Simulation summary

Task: estimate the scalar-relativistic PBE0 result for an isolated pair of neutral Ar and Re atoms (lowest electronic state found, relative to the separate atoms) (remark: not checked against measurements).
Answer: E_int at R = 0.3 Å 7808.4 eV, E_int at R = 0.35 Å 5223.2 eV, E_int at R = 0.4 Å 3605.8 eV, E_int at R = 0.45 Å 2535.6 eV, E_int at R = 0.5 Å 1821.9 eV and E_int at R = 0.6 Å 1008.7 eV

Q: What does scalar-relativistic LDA give for an isolated pair of neutral Xe and Lu atoms (lowest electronic state found, relative to the separate atoms) (remark: not checked against measurements)?
A: The E_int at R = 0.9 Å is 457.5 eV, the E_int at R = 1 Å is 295.9 eV, the E_int at R = 1.1 Å is 196.3 eV, the E_int at R = 1.2 Å is 132.0 eV, the E_int at R = 1.3 Å is 90.83 eV and the E_int at R = 1.4 Å is 63.02 eV.

Task: estimate the scalar-relativistic LDA result for the isolated neutral Ru–Cs diatomic system (lowest-energy state found, with respect to the isolated atoms) (remark: not checked against measurements).
Answer: E_int at R = 1.4 Å 43.21 eV, E_int at R = 1.5 Å 26.77 eV, E_int at R = 1.6 Å 15.78 eV, E_int at R = 1.8 Å 3.999 eV, E_int at R = 2 Å -0.605 eV and E_int at R = 2.2 Å -1.999 eV

Q: What does scalar-relativistic MP2 give for the isolated neutral Mg–S diatomic system (lowest-energy state found, with respect to the isolated atoms) (remark: not checked against measurements)?
A: The E_int at R = 1.5 Å is 5.474 eV, the E_int at R = 1.6 Å is 2.436 eV, the E_int at R = 1.8 Å is -0.941 eV and the E_int at R = 2 Å is -2.152 eV.

Q: What does scalar-relativistic LDA give for the isolated neutral B–Al diatomic system (lowest-energy state found, with respect to the isolated atoms) (remark: not checked against measurements)?
A: The E_int at R = 0.7 Å is 73.66 eV, the E_int at R = 0.8 Å is 47.95 eV, the E_int at R = 0.9 Å is 32.75 eV, the E_int at R = 1 Å is 22.97 eV, the E_int at R = 1.1 Å is 15.66 eV and the E_int at R = 1.2 Å is 10.22 eV.

Q: What does scalar-relativistic LDA give for the isolated neutral Lu–Au diatomic system (lowest-energy state found, with respect to the isolated atoms) (remark: not checked against measurements)?
A: The E_int at R = 1 Å is 287.0 eV, the E_int at R = 1.1 Å is 176.0 eV, the E_int at R = 1.2 Å is 109.4 eV, the E_int at R = 1.3 Å is 68.45 eV, the E_int at R = 1.4 Å is 42.50 eV and the E_int at R = 1.5 Å is 25.92 eV.

Q: What does scalar-relativistic CCSD(T) give for the isolated neutral Ga–Mo diatomic system (lowest-energy state found, with respect to the isolated atoms) (remark: not checked against measurements)?
A: The E_int at R = 1 Å is 142.6 eV, the E_int at R = 1.1 Å is 92.27 eV, the E_int at R = 1.2 Å is 60.09 eV, the E_int at R = 1.3 Å is 39.38 eV, the E_int at R = 1.4 Å is 25.36 eV and the E_int at R = 1.5 Å is 16.20 eV.

Q: What does scalar-relativistic CCSD(T) give for the isolated neutral Al–Ir diatomic system (lowest-energy state found, with respect to the isolated atoms) (remark: not checked against measurements)?
A: The E_int at R = 0.6 Å is 798.1 eV, the E_int at R = 0.7 Å is 471.5 eV and the E_int at R = 0.8 Å is 290.5 eV.

Q: What does scalar-relativistic CCSD(T) give for the isolated neutral Be–Lu diatomic system (lowest-energy state found, with respect to the isolated atoms) (remark: not checked against measurements)?
A: The E_int at R = 1 Å is 39.52 eV, the E_int at R = 1.1 Å is 25.87 eV, the E_int at R = 1.2 Å is 17.46 eV, the E_int at R = 1.8 Å is 2.595 eV, the E_int at R = 2 Å is 1.092 eV and the E_int at R = 2.2 Å is 0.366 eV.

Task: estimate the scalar-relativistic CCSD(T) result for the isolated neutral Ni–Cu diatomic system (lowest-energy state found, with respect to the isolated atoms) (remark: not checked against measurements).
Answer: E_int at R = 1.5 Å 5.861 eV, E_int at R = 1.6 Å 2.900 eV, E_int at R = 1.8 Å -0.169 eV and E_int at R = 2 Å -1.440 eV

Task: estimate the scalar-relativistic LDA result for the isolated neutral Br–Os diatomic system (lowest-energy state found, with respect to the isolated atoms) (remark: not checked against measurements).
Answer: E_int at R = 0.35 Å 9050.9 eV, E_int at R = 0.4 Å 6201.7 eV, E_int at R = 0.45 Å 4374.6 eV, E_int at R = 0.5 Å 3122.3 eV, E_int at R = 0.6 Å 1631.1 eV and E_int at R = 0.7 Å 915.6 eV

Q: What does scalar-relativistic CCSD(T) give for the isolated neutral Al–Te diatomic system (lowest-energy state found, with respect to the isolated atoms) (remark: not checked against measurements)?
A: The E_int at R = 0.2 Å is 11795.7 eV, the E_int at R = 0.25 Å is 7281.4 eV, the E_int at R = 0.3 Å is 4855.1 eV, the E_int at R = 0.35 Å is 3378.6 eV, the E_int at R = 0.4 Å is 2385.8 eV and the E_int at R = 0.45 Å is 1725.9 eV.